Computed values

PBEsol run on cadmium(II) selenide (CdSe) (Cmc2_1, #36) finished: shear modulus (Hill average) = 14.95 GPa, Young's modulus (Hill average) = 40.95 GPa, Poisson's ratio (Hill average) = 0.369, longitudinal speed of sound in a polycrystal = 3.583 km/s, transverse speed of sound in a polycrystal = 1.631 km/s, elastic Debye temperature = 179.7 K; vs lab value: CdSe (P63mc): shear modulus = 15.3 GPa, Young's modulus = 41 GPa (polycrystal, 298 K), Poisson's ratio = 0.37, longitudinal speed of sound = 3.86 km/s (300 K), transverse speed of sound = 1.59 km/s, Debye temperature = 181 K
PBEsol run on RbLaO2 (R-3m, #166), 7.5 GPa finished: calculated band gap = 3.09 eV
PBEsol run on Ta2RuN3 (P-62m, #189) finished: density of states within about 0.2 eV of the Fermi level = 0.410 states/eV per atom, shear modulus (Hill average) = 99.86 GPa, Young's modulus (Hill average) = 272.5 GPa, elastic constant C11 = 448.6 GPa, elastic constant C12 = 332.6 GPa, elastic constant C13 = 178.2 GPa
r²SCAN run on ordered Si0.5Ge0.25Sn0.25 (P-4m2, #115), (001) in-plane biaxial strain of -0.5% finished: lattice constant a = 4.061 Å, lattice constant c = 5.822 Å, density = 4.280 g/cm³, mean distance to the nearest neighbour = 2.468 Å, shortest distance from Si to its first shell of neighbours = 2.437 Å, longest distance from Si to its first shell of neighbours = 2.563 Å